{"compound": "LaPt2", "space_group": "P6/mmm", "method": "DFT (r2SCAN)", "net spin moment (with spin-orbit coupling) [μB per formula unit]": 0.00}
{"compound": "Sc₄NiRu₂Sn", "space_group": "#166", "method": "DFT (r2SCAN)", "interband ε2 (3 eV)": 15, "interband ε2 (5 eV)": 10}
{"compound": "Ti₂CoPd₉", "space_group": "#123", "method": "DFT (r2SCAN)", "nearest neighbours (Ti–Pd) [Å]": 2.68, "nearest neighbours (Pd–Pd) [Å]": 2.73, "nearest neighbours (Co–Pd) [Å]": 2.75}
{"compound": "LaPd₃Si", "space_group": "#99", "method": "DFT (r2SCAN)", "volume [Å³/atom]": 18.8}
{"compound": "Ti₆PdIn", "space_group": "#200", "method": "DFT (r2SCAN)", "magnetic moment [μB/atom]": 0.00}
{"compound": "HfWMn4", "space_group": "F-43m", "method": "DFT (r2SCAN)", "remark": "metallic, and in good metals electrons carry most of the heat", "bulk over shear modulus": 1.28, "longitudinal sound speed [km/s]": 4.62, "transverse sound speed [km/s]": 2.86, "mean sound speed [km/s]": 3.15, "Debye temperature [K]": 383, "minimum lattice thermal conductivity [W/(m K)]": 0.96}
{"compound": "Au2InAlTe4", "space_group": "I-4", "method": "r²SCAN+rVV10 shifted to the HSE06 gap", "refractive index at 589 nm (across c)": 4.41, "refractive index at 589 nm (along c)": 4.14}
{"compound": "Ba₅SrZn₆", "space_group": "#65", "method": "DFT (r2SCAN)", "formation energy [eV/atom]": -0.16}
{"compound": "RbSrPdF₆", "space_group": "#74", "method": "DFT (r2SCAN)", "electron mass (along b) [m_e]": 2.6, "electron mass (along c) [m_e]": 3.7, "electron mass (along a) [m_e]": 6.4}
{"compound": "Cu2ZnSiTeSe3", "space_group": "Cm", "method": "DFT (r2SCAN)", "elastic constant (C44) [GPa]": 41.9, "elastic constant (C55) [GPa]": 41.1, "elastic constant (C66) [GPa]": 19.3, "elastic constant (C15) [GPa]": 0.1, "elastic constant (C25) [GPa]": -0.7, "elastic constant (C35) [GPa]": 0.3}
{"compound": "ZrSnS₂", "space_group": "#166", "method": "DFT (r2SCAN)", "volume [Å³/atom]": 24.1}
{"compound": "Mn3CoPt12", "space_group": "P4/mmm", "method": "DFT (r2SCAN)", "magnetisation [T]": 0.85, "spin polarisation at Fermi level [%]": 21}